Computed values

vdW-DF2 predicts that the (001) surface of InAl8 [I4/mmm] (6.0 Å film) (remark: doubtful) has a DOS near EF (about ±0.2 eV) of 0.524 states/eV per atom.
HSE06 hybrid DFT gives a film, in (110) orientation, of Ni2Sc3Mg2 (thickness t ≈ 11 Å (ordered-cell indices), Cd substitution at the outermost Mg sites) a DOS near EF (about ±0.2 eV) of 0.593 states/eV per atom, a near-EF spin polarization of 9.79 % and a largest single-site spin moment (m_max) of 0.590 Bohr magnetons.